Simulation summary

According to PBEsol, polar orthorhombic (Pca21) ZrO2 with Sc on 12.5% of the cation sites and Mo on 6.25% of the cation sites (stress-free, one quasi-random Zr26Sc4Mo2O64 cell, single domain, axis 1 the long one and 3 along the polarization as counted from fluorite) (remark: not checked against measurements) has an elastic constant C11 of 303 GPa, an elastic constant C22 of 338 GPa, an elastic constant C33 of 345 GPa, an elastic constant C23 of 110 GPa, an elastic constant C13 of 86 GPa and an elastic constant C12 of 111 GPa.

At the HSE06 level, polar Pca2₁ Hf0.5Zr0.5O2 with cation-site fractions of 3.12% Si and 3.12% Ce (zero external stress, one Hf15Zr15SiCeO64 SQS supercell, one domain, index 1 for the long axis and 3 for the polar axis, pointing along P relative to fluorite) (remark: not checked against measurements) shows an elastic constant C11 of 353 GPa, an elastic constant C22 of 394 GPa, an elastic constant C33 of 382 GPa, an elastic constant C23 of 133 GPa, an elastic constant C13 of 104 GPa and an elastic constant C12 of 137 GPa.

According to LDA, wurtzite GaN alloyed with Zn and Hf at 8.33% and 8.33% of the cation sites, respectively ((0001) monodomain film, in-plane biaxial strain +2%, a single quasi-random Ga40Zn4Hf4N48 configuration) (remark: not checked against measurements) has an elastic constant C11 of 304 GPa, an elastic constant C12 of 115 GPa, an elastic constant C13 of 102 GPa, an elastic constant C33 of 302 GPa and an elastic constant C44 of 89 GPa.

At the LDA level, wurtzite GaN alloyed with Mg and Sn at 12.5% and 12.5% of the cation sites, respectively (fully relaxed, single Ga36Mg6Sn6N48 SQS, single domain) (remark: not checked against measurements) shows an elastic constant C11 of 318 GPa, an elastic constant C12 of 128 GPa, an elastic constant C13 of 98 GPa, an elastic constant C33 of 332 GPa and an elastic constant C44 of 83 GPa.

According to r²SCAN, polar orthorhombic (Pca21) HfO2 with Al on 6.25% of the cation sites and Mo on 3.12% of the cation sites (stress-free, one quasi-random Hf29Al2MoO64 cell, single domain, axis 1 the long one and 3 along the polarization as counted from fluorite) (remark: not checked against measurements) has an elastic constant C11 of 221 GPa, an elastic constant C22 of 364 GPa, an elastic constant C33 of 370 GPa, an elastic constant C23 of 103 GPa, an elastic constant C13 of 40 GPa and an elastic constant C12 of 69 GPa.

According to r²SCAN, polar orthorhombic (Pca21) Hf0.5Zr0.5O2 with La on 12.5% of the cation sites and Mo on 6.25% of the cation sites (stress-free, one quasi-random Hf13Zr13La4Mo2O64 cell, single domain, axis 1 the long one and 3 along the polarization as counted from fluorite) (remark: not checked against measurements) has an elastic constant C11 of 212 GPa, an elastic constant C22 of 324 GPa, an elastic constant C33 of 323 GPa, an elastic constant C23 of 120 GPa, an elastic constant C13 of 67 GPa and an elastic constant C12 of 96 GPa.

At the r2SCAN+rVV10 level, wz-Zn0.67Mg0.33O with Sc and compensating vacancies on 8.33% and 4.17% of the cation lattice sites, respectively (fully relaxed, single Zn26Mg16Sc4O48 SQS, single domain) (remark: not checked against measurements) shows an elastic constant C11 of 188 GPa, an elastic constant C12 of 117 GPa, an elastic constant C13 of 104 GPa, an elastic constant C33 of 97 GPa and an elastic constant C44 of 42 GPa.

According to r2SCAN+rVV10, the polar orthorhombic Pca21 phase of HfO2 with selenium on 3.12% of the anion sites (0 GPa, relaxed Hf32O62Se2 supercell, single domain, 1-axis on the long axis, 3-axis on the polarization vector as defined from cubic fluorite) (remark: not checked against measurements) has an elastic constant C11 of 391 GPa, an elastic constant C22 of 363 GPa, an elastic constant C33 of 357 GPa, an elastic constant C23 of 129 GPa, an elastic constant C13 of 116 GPa and an elastic constant C12 of 170 GPa.